Calculated properties

We ran HSE06 hybrid DFT on C_i near the interface of nitrided SiO₂ with polar-face 4H-SiC (0.6 Å into the amorphous SiO2 from interface 2, the C face, (000-1), of 4H-SiC against nitrided SiO2, bonded to 1 C + 3 Si at charge +2, bonded to 1 C + 2 Si at charge -4) (remark: one site in one model) and found that its net spin moment (charge state 0) is 0.00 μB, its length of the C atom's shortest bond, to O (charge state 0) is 1.220 Å and its intrinsic atomic orbital (IAO) charge of the C atom (charge state 0) is 0.05 e.